Simulation summary

According to PBE, the Sr-La-Bi compound SrLaBi [No. 139] has a formation energy of -0.77 eV per atom. According to PBE, InAlO3 [R32] has a formation energy of -2.20 eV per atom.